First-principles data

When a surface Si atom (bonded to 3 N, and to N of the adsorbate; 1.2 Å below the adsorbate-free surface's top heavy atom) beside reacted Zr(NMe2)4 (split into C6H18FN3Zr (with F from the slab, with no bond to the surface) and C2H6N (on Si)) on β-Si3N4(0001) carrying 6.0 F nm⁻² and 6.0 NH nm⁻² (0.67 nm⁻² coverage) is calculated with r²SCAN ΔSCF on r²SCAN+rVV10 geometries (remark: its lab check passed, but had no case like this; other products may be lower), the core-level Si 2p3/2 binding energy (from the vacuum level of the adsorbate-free surface, calibrated to one measured line) is 106.70 eV, the core-level Si 2p3/2 binding-energy shift (relative to the substrate's own line) is -0.09 eV, the initial-state part of the Si 2p3/2 shift (relative to the substrate's own line) is -0.26 eV and the final-state (screening) part of the Si 2p3/2 shift (relative to the substrate's own line) is 0.17 eV.
We ran r²SCAN ΔSCF on r²SCAN+rVV10 geometries on a surface Si atom (bonded to 3 Ge, and to F of the adsorbate; 0.4 Å below the adsorbate-free surface's top heavy atom) beside reacted F2 (split into 2 × F (on Si)) on clean Si0.5Ge0.5(100)-p(2×2) with buckled dimers (0.82 nm⁻² coverage) (remark: one random arrangement of the alloy; other products may be lower) and found that its core-level Si 2p3/2 binding energy (from the vacuum level of the adsorbate-free surface, calibrated to one measured line) is 105.04 eV, its core-level Si 2p3/2 binding-energy shift (relative to the substrate's own line) is 0.83 eV, its initial-state part of the Si 2p3/2 shift (relative to the substrate's own line) is 0.55 eV and its final-state (screening) part of the Si 2p3/2 shift (relative to the substrate's own line) is 0.28 eV.
When a Si atom (in SiH3; bonded to 3 H, and to O of the surface) of reacted SiH3Cl (split into SiH3 (on O) and Cl (on Hf)) on amorphous HfO2 surface with OH at an areal density of 6.7 nm⁻² (0.84 nm⁻² coverage) is calculated with PBEsol ΔSCF on r²SCAN+rVV10 geometries (remark: its lab check passed, but had no case like this; one small patch, and a learned potential made the glass; other products may be lower), the core-level Si 2p3/2 binding energy (from the vacuum level of the adsorbate-free surface, calibrated to one measured line) is 105.74 eV.
When a surface Si atom (bonded to 3 Si, and to Ni of the adsorbate; 0.1 Å below the adsorbate-free surface's top heavy atom) beside the adsorbed product of the step Si-H* + Ni(acac)2 → Si-Ni(acac)* + Hacac on Si(100)-(2×1):H with H–Si–Si–H dimers (0.85 nm⁻² coverage) is calculated with r²SCAN ΔSCF on r²SCAN+rVV10 geometries (remark: its lab check passed, but had no case like this; the product may have lower forms), the core-level Si 2p3/2 binding energy (from the vacuum level of the adsorbate-free surface, calibrated to one measured line) is 103.77 eV, the core-level Si 2p3/2 binding-energy shift (relative to the substrate's own line) is -0.08 eV, the initial-state part of the Si 2p3/2 shift (relative to the substrate's own line) is -0.02 eV and the final-state (screening) part of the Si 2p3/2 shift (relative to the substrate's own line) is -0.06 eV.